DFT results

formula; symmetry; system; functional; e²qQ/h of ³⁹K [MHz]; Voronoi spin population of the atom [electrons]
α-quartz silicon(IV) oxide; P3_221; K_i-B_Si, charge +1, spin 1/2, about C1 symmetry, nucleus: K with 7 O at 2.44 to 2.93 Å, part of the defect, 2.44 Å from the atom with the most spin; r²SCAN on HSE06 geometries; 3.83; -0.002